Formula  Space group  Case  Method  V/N [Å^3/atom]
LaHfNO2  Pmma  at 2.5 GPa  PET-OMat-S+D3(BJ) (machine-learned potential)  13.8